DFT results

With rev-vdW-DF2, we obtain for the MoO2(C2H5)Br adsorbate on Mo(110) a total net Bader charge summed over the adsorbate atoms of -2.22 e, an adsorption-induced work function change at a coverage of one adsorbate per 1.12 nm² of -0.77 eV and a wavenumber of the stiffest harmonic adsorbate mode of 3040 cm⁻¹.
Calculations on the CCHCHCHC adsorbate on Ru(10-15) with rev-vdW-DF2 yield a total net Bader charge summed over the adsorbate atoms of -1.16 e, an adsorption-induced work function change at a coverage of one adsorbate per 1.35 nm² of -0.33 eV and a wavenumber of the stiffest harmonic adsorbate mode of 3059 cm⁻¹.